Computed values

| Compound | Case | Functional | Result |
|---|---|---|---|
| clean Si(100)-p(2×2) with buckled dimers | recoil ejection of Si from the surface, kick 50° from the outward normal at a random open azimuth to the Si atom, which has 3 Si-Si bonds to the surface and is outermost, 1.18 nm² cell at 0 K, one trajectory after a recoil of 14.27 eV | r2SCAN molecular dynamics | rise of the Si (at 100.7 fs) 3.51 Å |
| bare Si0.5Ge0.5(100), with buckled dimers (p(2×2)) | recoil ejection of Si from the surface, kick along the outward normal to the Si atom, which has 3 Si-Ge bonds to the surface and lies 0.88 Å below the highest atom, 1.22 nm² cell at 0 K, one trajectory after a recoil of 6.391 eV | r2SCAN molecular dynamics | rise of the Si (at 8.21 fs) 0.53 Å; rise of the Si (at 17.22 fs) 1.07 Å; rise of the Si (at 25.4 fs) 1.51 Å; rise of the Si (at 36.09 fs) 2.04 Å; rise of the Si (at 49.08 fs) 2.56 Å; rise of the Si (at 66.27 fs) 3.08 Å |